Ga3Ag3Mg(10-11) slab [R-3], 12.2 Å thin film by OFR2 → work function 4.1 eV
ZrHf3CN2(11-20) slab [R3m], 6.4 Å thin film by DFT-HSE06 → work function 3.3 eV
PtCu2Al2 [P3m1], (11-20) surface, 6.1 Å film by DFT-PBEsol → work function 4.7 eV
Zr2V3Ru [P63/mmc], (10-10) surface, 13.6 Å film by DFT-PBEsol → work function 3.7 eV
CoLiNa2H6, (110) thin film, thickness ≈ 7 Å, Cl substituted for the outermost H by DFT-HSE06 (remark: doubtful: this k-mesh is coarse for a metal) → work function 3.9 eV
Mo2SeTe3, neutral Te vacancy (site 2 of 3) in a sheet, 36-atom cell by DFT-PBEsol (remark: doubtful) → work function 4.5 eV
Cs2Rh2NiS4, (110) film, about 8 Å thick (on the ordered crystal's own axes), with Se for the outermost S by DFT-PBEsol → work function 3.8 eV
RuCr2V3(101) slab [P4/mmm], 8.3 Å thin film by DFT-r2SCAN → work function 3.8 eV
HfZrS2Te2 [P2/m], sheet, 1 layer by HSE06+D3(BJ) (remark: doubtful: the run may have ended in a false, metastable or unconverged electronic or spin state) → work function 5.0 eV
RhAuCu2 [P4/mmm], (110) surface, 3.9 Å film by DFT-r2SCAN → work function 5.1 eV
AlB2-type zirconium diboride(10-11) slab, 12.9 Å thin film by DFT-HSE06 → work function 4.1 eV [measured: ZrB2 (P6/mmm): work function 3.69 eV (extrapolated to 0 K from linear high-temperature dependence)]
Ca3CuN2O [P4/mmm], (110) surface, 12.3 Å film by BEEF-vdW → work function 3.6 eV
PdRh5(101) slab [P4/mmm], 10.4 Å thin film by DFT-HSE06 → work function 4.7 eV
ZnLaAsN(11-20) slab [R3m], 4.0 Å thin film by AM05 → work function 3.7 eV
ZnCu2Au(110) slab [Pmm2], 8.7 Å thin film by DFT-PBEsol → work function 5.0 eV
IrMg3Ca2(10-10) slab [P63/mmc], 5.1 Å thin film by vdW-DF-cx → work function 1.9 eV
AuRhMg2(110) slab [Fm-3m], 4.5 Å thin film by DFT-HSE06 → work function 3.8 eV
B19 AuTi(100) slab [Pmma], 4.6 Å thin film by DFT-PBEsol → work function 4.5 eV
CuNi2Mo(110) slab [P4/mmm], 5.5 Å thin film by DFT-r2SCAN → work function 4.6 eV
Cu2Ni3Co2(100) slab [I4mm], 6.1 Å thin film by SOGGA → work function 4.5 eV
Y2Pt3Cu [P63/mmc], (10-10) surface, 9.4 Å film by DFT-PBEsol → work function 3.6 eV
ordered Ba0.5Ca0.5As(11-20) slab [P-6m2], 7.1 Å thin film by GAM (remark: doubtful: the cells may differ in a second way, such as a distortion that only some of them made, so their differences needn't come from the stated change) → work function 2.7 eV
Sn4Ni2Co(001) slab [C2/m], 5.0 Å thin film by DFT-PBEsol → work function 4.3 eV
IrTe5(010) slab [C2/m], 4.1 Å thin film by DFT-PBEsol → work function 4.3 eV